Computed values

Formula	Symmetry	Method	Result
orthorhombic Eu5Cd2Sb5F	Cmcm	r²SCAN+rVV10	n(Sb 5s) per atom summed over filled states 1.5; barycentre of the filled part of the Sb 5s band referenced to the Fermi energy -9.50 eV; n(Sb 5p) per atom summed over filled states 3.8; barycentre of the filled part of the Sb 5p band referenced to the Fermi energy -2.57 eV; n(F 2p) per atom summed over filled states 5.5; barycentre of the filled part of the F 2p band referenced to the Fermi energy -7.09 eV
cubic Rh2ZnGa	Fm-3m	r2SCAN meta-GGA	first-neighbor distance r(Rh–Ga) 2.59 angstrom; first-neighbor distance r(Rh–Zn) 2.59 angstrom
orthorhombic Ca2Pt5Au5	Pmmm	r2SCAN meta-GGA	resistivity × MFP, worst axis 21.9 ×10⁻¹⁶ Ω m²
hexagonal MgAg2Zn9	P6/mmm	r2SCAN meta-GGA	resistivity × MFP, worst axis 11.4 ×10⁻¹⁶ Ω m²
K5AuO2Se	P4/mmm	r²SCAN+rVV10	ab-plane effective electron mass 0.76 m₀; electron m* (∥ c) 2.1 m₀
orthorhombic ZrTi2Al3	Cmmm	r2SCAN meta-GGA	average volume of zirconium atoms by Bader partitioning 17.4 Å^3; average volume of titanium atoms by Bader partitioning 13.2 Å^3; average volume of aluminum atoms by Bader partitioning 19.9 Å^3
Ca2MgCl6	C2/m	HSE06 hybrid DFT	computed minimum direct band gap 6.53 eV; computed SOC-corrected band gap 6.52 eV
tetragonal Y2ScCBi	P4/mmm	r2SCAN meta-GGA	main component Vzz of the EFG tensor at Y -23.3 ×10²¹ V/m²; η of the EFG at Y 0.02; main component Vzz of the EFG tensor at Sc -13.3 ×10²¹ V/m²; η of the EFG at Sc 0.00; Sc NQCC (absolute value) 70.9 MHz; highest zero-field quadrupole resonance frequency of the Sc nuclei 15.2 MHz
orthorhombic CoIr2	Cmcm	r2SCAN meta-GGA	normalized volume derivative of the magnetic moment, (V/M)(dM/dV) 1.35; K 297 GPa
rhombohedral CaRhPd2In4	R-3m	r2SCAN meta-GGA	mean atomic volume 21 Å³/atom
monoclinic Pd8As2Te	C2/m	r2SCAN meta-GGA	absorption cross section per unit volume of a small sphere in water from 400 to 700 nm 18 μm²/μm³; absorption cross section per unit volume of a small sphere in water from 700 to 1350 nm 5.2 μm²/μm³
orthorhombic Cs2HgTaBr6	Pmmn	r²SCAN+rVV10	maximum local spin magnetic moment μ_spin within a sphere 0.60 μ_B
triclinic Ca2FeWO6	P1	r²SCAN+U	net spin moment 0.0 μB per atom
orthorhombic Y3Rh2Si3	Cmcm	r2SCAN meta-GGA	modulus of rigidity 68.8 GPa; Young's modulus 172 GPa; negative ratio of transverse to axial strain 0.25; theoretical density 6.04 g/cm³; K 115 GPa; universal anisotropy factor AU 0.14
KCu2InF8	I422	r2SCAN meta-GGA	electron DOS effective mass 37 m₀; conduction band effective density of states Nc at 300 K 5.7e+21 cm⁻³; separation between the lowest conduction band and the next one of the same spin 0.00 eV; valence-band density-of-states effective mass 35 m₀; effective density of states at the valence band edge at 300 K 5.2e+21 cm⁻³; spacing between the uppermost valence band and the next one of like spin 0.00 eV
rhombohedral Y2PdZn16	R3m	r2SCAN meta-GGA	reflectivity at 450 nm 60 %; reflectivity at 550 nm 55 %; reflectivity at 633 nm 56 %; reflectivity at 650 nm 57 %
orthorhombic Mg3CdO4	Cmmm	r2SCAN meta-GGA	valence-band separation Ev1 − Ev2 0.08 eV
orthorhombic La3Pd2Pt2Ge4	Immm	r2SCAN meta-GGA	n(Pt 5d) per atom summed over filled states 9.0; barycentre of the filled part of the Pt 5d band referenced to the Fermi energy -3.52 eV; n(Ge 4s) per atom summed over filled states 1.4; barycentre of the filled part of the Ge 4s band referenced to the Fermi energy -8.88 eV; n(Ge 4p) per atom summed over filled states 2.9; barycentre of the filled part of the Ge 4p band referenced to the Fermi energy -2.94 eV
CsLiIn2I8	P-3	r²SCAN+rVV10	avg. Bader charge (Cs) 0.86 e; avg. Bader charge (Li) 0.91 e; avg. Bader charge (In) 1.14 e; avg. Bader charge (I) -0.51 e
tetragonal Co2RuIr9	P4/mmm	r2SCAN meta-GGA	average volume of cobalt atoms by Bader partitioning 9.3 Å^3; average volume of ruthenium atoms by Bader partitioning 12.2 Å^3; average volume of iridium atoms by Bader partitioning 14.8 Å^3
orthorhombic Sr2IrCuIn4	Amm2	r2SCAN meta-GGA	resistivity × MFP, worst axis 24.9 ×10⁻¹⁶ Ω m²
tetragonal LaFe2P2	I4/mmm	r2SCAN meta-GGA	Drude plasma energy ħΩ_p 2.03 eV; Fermi-surface rms average of vF 2.46 ×10⁵ m/s; resistivity–mean free path product (ρλ) 31.5 ×10⁻¹⁶ Ω m²; lowest plasma frequency ωp 1.98 eV; largest principal value of ωp 2.13 eV; best-axis ρλ 31.4 ×10⁻¹⁶ Ω m²
tetragonal HfZrTiIn	P4/nmm	r2SCAN meta-GGA	normalized volume derivative of the magnetic moment, (V/M)(dM/dV) 9.83; K 95.6 GPa
β-NiZn	Pm-3m	r2SCAN meta-GGA	Drude plasma energy ħΩ_p 6.49 eV; Fermi-surface rms average of vF 7.16 ×10⁵ m/s; resistivity–mean free path product (ρλ) 9.02 ×10⁻¹⁶ Ω m²; transport spin polarization Pt 39 %
triclinic C13H8CuN4O6	P-1	r²SCAN+rVV10	avg. Bader charge (Cu) 1.20 e; avg. Bader charge (C) 0.69 e; avg. Bader charge (O) -1.20 e; avg. Bader charge (N) -1.27 e; avg. Bader charge (H) 0.27 e
orthorhombic NaAgGeBr4	Imma	HSE06 hybrid DFT	computed minimum direct band gap 3.34 eV; computed SOC-corrected band gap 3.13 eV
orthorhombic K3WO(SH)S3	Pmn2_1	r²SCAN+rVV10 shifted to the HSE06 gap	static refractive index n(0) 2.00; ion-clamped dielectric constant 3.99; real refractive index (589 nm) 2.10; long-wavelength Δn 0.126; optical birefringence at 589 nm 0.174; Abbe no. 12
monoclinic Rb3Tl2AgCl6	C2/m	r²SCAN+rVV10	main component Vzz of the EFG tensor at Tl 4.83 ×10²¹ V/m²; η of the EFG at Tl 0.06; main component Vzz of the EFG tensor at Ag 0.90 ×10²¹ V/m²; η of the EFG at Ag 0.80
rhombohedral ZrTi2Fe9	R-3m	r2SCAN meta-GGA	average volume of zirconium atoms by Bader partitioning 14.2 Å^3; average volume of titanium atoms by Bader partitioning 11.1 Å^3; average volume of iron atoms by Bader partitioning 13.9 Å^3
monoclinic CsAuSeS2	C2/c	r²SCAN+rVV10	average volume of cesium atoms by Bader partitioning 36.1 Å^3; average volume of gold atoms by Bader partitioning 28.6 Å^3; average volume of selenium atoms by Bader partitioning 28.0 Å^3; average volume of sulfur atoms by Bader partitioning 26.2 Å^3
tetragonal RuBi4I2	I4/m	r2SCAN meta-GGA	r2SCAN gap without SOC 0.65 eV
monoclinic Ca4Cu2Au5	P2/m	r2SCAN meta-GGA	width of the hyperbolic region 0.00 eV; interband ε2 averaged over 800–2500 nm 25